[RPA@r²SCAN] TiWRuCo3 (R3m) (remark: doubtful: it includes the strain energy of another functional's geometry): formation energy per atom = 0.02 eV/atom
[LDA] UPd₅Al₂ (I4/mmm): formation energy per atom = -0.66 eV/atom
[LAK] SiSeS (P4/mbm) (remark: doubtful: it includes the strain energy of another functional's geometry): formation energy per atom = 0.54 eV/atom
[vdW-DF-C09] MgTiZnGa (Pmmm): formation energy per atom = -0.28 eV/atom
[r²SCAN+rVV10+SOC] LaIrIn2 (Cmcm) (remark: doubtful: it includes the strain energy of another functional's geometry): formation energy per atom = -0.61 eV/atom
[SOGGA] Ag₅PO₄F₂ (Amm2): formation energy per atom = -0.96 eV/atom
[r²SCAN+D3(BJ)-ATM] La4Al2O (I4/mmm): formation energy per atom = -1.05 eV/atom
[r²SCAN] In₅B₂P₅As₂ (Imm2): formation energy per atom = -0.05 eV/atom
[PBEsol] SrGe5Te6 (C2/m): formation energy per atom = -0.31 eV/atom
[PBEsol] Na₂Hg₂AsP (P4̄m2): formation energy per atom = -0.19 eV/atom
[optPBE-vdW] CaFe₇O₁₂ (Im3̄) (remark: not the ground state): formation energy per atom = -1.60 eV/atom
[PBEsol] rocksalt dipotassium disulfide: formation energy per atom = -0.26 eV/atom; vs lab value: K2S2 (P-62m): formation enthalpy = -432.2 kJ/mol (298 K)